Calculated properties

| formula | symmetry | method | cell volume per atom [Å³ per atom] |
|---|---|---|---|
| Pt2AlSn4 | R-3m | r2SCAN | 22 |
| Ca3In | P63/mmc | r2SCAN | 34 |
| Cu7Mn11O24 | C2/m | r2SCAN+U | 10 |
| BaTe4Cl6 | P-1 | r2SCAN+rVV10 | 33 |
| RhPtGe4 | C2/c | r2SCAN | 18 |
| BiPSe4 | C2/c | r2SCAN+rVV10 | 30 |
| C20H15N3O | P-1 | r2SCAN+rVV10 | 10 |
| Cs3Cd2PuCl9 | P-3m1 | r2SCAN+U | 32 |